formula; symmetry; method; calculated bandgap [eV]
MnFe₂PtN; P4/mmm, tetragonal; HSE06; 0.00